DFT results

According to SOGGA, a neutral Ag vacancy (site 2 of 3) in Ag3Cu in P4/nmm (32-atom cell) has a density of states within about 0.4 eV of the Fermi level of 0.295 states/eV per atom.
At the DFT (r2SCAN) level, Li substituting for Ti in TiCr2 in Fd-3m (1 in 8) shows a density of states within about 0.4 eV of the Fermi level of 0.847 states/eV per atom.
According to DFT (PBEsol), Gd substituting for Y in Y2NbIr3 in P63/mmc (1 in 12) has a density of states within about 0.4 eV of the Fermi level of 0.688 states/eV per atom, a spin polarisation near the Fermi level of -0.58 %, a net spin moment of the cell of 7.011 μB and a largest spin moment on one atom of 6.984 μB.
At the SG4 level, BiSc2La2Sb in No. 107 shows a density of states within about 0.4 eV of the Fermi level of 1.373 states/eV per atom.
According to hybrid DFT (HSE06), substitutional tin on the bismuth site (Sn_Bi) (site 1 of 2) in Bi2AuAs in No. 160 (25% Sn-doped) has a density of states within about 0.4 eV of the Fermi level of 0.369 states/eV per atom.
According to optB86b-vdW, SnAlS2 in No. 166 has a density of states within about 0.4 eV of the Fermi level of 0.218 states/eV per atom.
At the hybrid DFT (HSE06) level, the neutral fluorine vacancy (V_F) (site 2 of 2) in CdKFr2F6 in No. 87 (supercell size: 30 atoms) (remark: doubtful: a label or description may not fit the structure that was computed) shows a density of states within about 0.4 eV of the Fermi level of 0.465 states/eV per atom.
According to AM05, Sb substituting for Nb (8-fold site) in Nb5Si3 in P63/mcm (1 in 20) has a density of states within about 0.4 eV of the Fermi level of 0.713 states/eV per atom.